Calculated properties

IrIn2BiO8 (space group Cmmm)
functional: PBEsol+SOC
density of states within about 0.4 eV of the Fermi level: 0.280 states/eV per atom
largest spin moment on one atom: 0.578 μB
largest orbital moment on one atom, in size: 0.011 μB

Pd8CuAuIn6 (space group I4/mmm, tetragonal)
functional: DFT (LDA)
density of states within about 0.4 eV of the Fermi level: 0.355 states/eV per atom

Au2Cu2O3 (space group I41/amd, tetragonal), in the Ag2Cu2O3 lattice
functional: DFT (PBEsol)
remark: doubtful
density of states within about 0.4 eV of the Fermi level: 0.477 states/eV per atom
largest spin moment on one atom: 0.181 μB

Ni2BiSbO8 (space group Immm, orthorhombic), in the Fe2BiSbO8 lattice
functional: DFT (PBEsol)
density of states within about 0.4 eV of the Fermi level: 0.405 states/eV per atom
spin polarisation near the Fermi level: -3.46 %

Ba2Os2O7 (space group Fd-3m, cubic)
functional: MS0
density of states within about 0.4 eV of the Fermi level: 0.711 states/eV per atom

PtTiNb2S8 (space group P3m1, trigonal), at 3 GPa
functional: GFN1-xTB (tight binding)
density of states within about 0.4 eV of the Fermi level: 0.909 states/eV per atom

Cr4AgZnSe8 (space group F-43m)
functional: TPSS
density of states within about 0.4 eV of the Fermi level: 0.320 states/eV per atom
spin polarisation near the Fermi level: 61.54 %
largest spin moment on one atom: 2.973 μB

Al3HfRh8 (space group P3m1, trigonal)
functional: r2SCAN+rVV10+SOC
density of states within about 0.4 eV of the Fermi level: 0.788 states/eV per atom

Sb3Ga3P2As4 (space group P3m1, trigonal)
functional: DFT (LDA)
density of states within about 0.4 eV of the Fermi level: 0.313 states/eV per atom

W3ZrS7Te (space group P3m1), at 1 GPa
functional: rev-vdW-DF2
remark: doubtful: the average over energy may be far from the value at the Fermi level itself, and can even change the other way
density of states within about 0.4 eV of the Fermi level: 0.165 states/eV per atom

CaGaPb (space group P63/mmc, hexagonal)
functional: OFR2
density of states within about 0.4 eV of the Fermi level: 0.134 states/eV per atom

LaPt12B6 (space group R-3m, rhombohedral), in the LaCo12B6 lattice
functional: hybrid DFT (HSE06)
density of states within about 0.4 eV of the Fermi level: 0.278 states/eV per atom

AgAlTe2 (space group Amm2, orthorhombic)
functional: WC
density of states within about 0.4 eV of the Fermi level: 0.206 states/eV per atom

La3Cu (space group Pnma, orthorhombic)
functional: DFT (r2SCAN)
density of states within about 0.4 eV of the Fermi level: 1.177 states/eV per atom

La3Co2O7 (space group I4/mmm)
functional: r2SCAN+rVV10
remark: doubtful
density of states within about 0.4 eV of the Fermi level: 0.166 states/eV per atom
spin polarisation near the Fermi level: 52.62 %
largest spin moment on one atom: 0.579 μB

Nb4TiC3 (space group P63/mmc, hexagonal), at 16 GPa
functional: vdW-DF2
density of states within about 0.4 eV of the Fermi level: 0.655 states/eV per atom

Sc2GeSe (space group C2/c, monoclinic)
functional: DFT (PBEsol)
density of states within about 0.4 eV of the Fermi level: 0.256 states/eV per atom
energy relative to the Pmmn order: -8.975 meV/atom

Mg2PdO3 (space group Immm)
functional: DFT (r2SCAN)
remark: doubtful: a missing or small moment may come from starting with too little spin, or none
density of states within about 0.4 eV of the Fermi level: 0.477 states/eV per atom

WTi2IrO8 (space group Cmm2, orthorhombic), at 15 GPa
functional: DFT (PBEsol)
density of states within about 0.4 eV of the Fermi level: 0.183 states/eV per atom

Mn3Al5 (space group Cmmm, orthorhombic)
functional: MS-PBEl
density of states within about 0.4 eV of the Fermi level: 0.417 states/eV per atom
largest spin moment on one atom: 2.792 μB

Cr2ZrS4 (space group C2/m, monoclinic), spins antiparallel between neighbouring (010) planes
functional: DFT (PBEsol)
density of states within about 0.4 eV of the Fermi level: 0.607 states/eV per atom
largest spin moment on one atom: 2.358 μB
energy relative to the ferromagnetic start: -36.36 meV per Cr atom

Ta2Mo9 (space group C2/m)
functional: DFT (r2SCAN)
density of states within about 0.4 eV of the Fermi level: 0.480 states/eV per atom

Cu5AuAg2In6Sn2 (space group Fmm2), +2.4% biaxial strain in the (010) plane, other dimensions held
functional: DFT (r2SCAN)
remark: doubtful
density of states within about 0.4 eV of the Fermi level: 0.305 states/eV per atom
energy relative to the unstrained cell: 10.39 meV/atom

GaAs (space group Cmcm, orthorhombic), in the InAs lattice
functional: DFT (r2SCAN)
density of states within about 0.4 eV of the Fermi level: 0.410 states/eV per atom

Sn2CdS3 (space group Cmmm), Amm2 order
functional: OFR2
density of states within about 0.4 eV of the Fermi level: 0.134 states/eV per atom

RePt3S8 (space group C2/m, monoclinic)
functional: r2SCAN+rVV10
density of states within about 0.4 eV of the Fermi level: 0.317 states/eV per atom

Lu2Br5 (space group P21/m, monoclinic), under uniaxial strain of +3% in the [010] direction
functional: r2SCAN+D3(BJ)
remark: doubtful: the average over energy may be far from the value at the Fermi level itself, and can even change the other way
density of states within about 0.4 eV of the Fermi level: 0.369 states/eV per atom

HfZrFe4 (space group P-3m1, trigonal), in the HfTiFe4 lattice
functional: SCAN+rVV10
density of states within about 0.4 eV of the Fermi level: 0.601 states/eV per atom
spin polarisation near the Fermi level: -13.46 %
largest spin moment on one atom: 2.365 μB

WIr2Co (space group I4/mmm), spins up-down-up-down
functional: MS1
density of states within about 0.4 eV of the Fermi level: 0.690 states/eV per atom
largest spin moment on one atom: 1.763 μB

Cr4GaTe4Se4 (space group F-43m)
functional: DFT (r2SCAN)
remark: doubtful: a missing or small moment may come from starting with too little spin, or none
density of states within about 0.4 eV of the Fermi level: 0.678 states/eV per atom

Si3C2Ge (space group C222, orthorhombic), at 6 GPa
functional: AM05
density of states within about 0.4 eV of the Fermi level: 0.115 states/eV per atom

Ta5S8 (space group C2/m, monoclinic), at 3 GPa
functional: DFT (LDA)
density of states within about 0.4 eV of the Fermi level: 0.355 states/eV per atom